Computed values

compound; system; theory; largest C-Fe-H angle [degrees]
gaseous FeH(CO)3⁺; triplet, cation of: tricarbonylhydridoiron; ωB97X-D3(BJ); 180